The C_B-Va_N associate in c-boron nitride (charge +1, spin 1/2, about C3v symmetry, nucleus: B with 4 N at 1.55 to 1.59 Å, 2.54 Å from the atom with the most spin, mean of 6 alike) was studied in PBEsol on HSE06 geometries, where its isotropic hyperfine parameter a for ¹¹B equals 1.48 MHz, its ¹¹B anisotropic hyperfine constant b (A∥ = a + 2b) equals 1.01 MHz, its boron-11 quadrupole coupling constant (QCC) equals 0.42 MHz and its Voronoi spin population of the atom equals 0.002 electrons.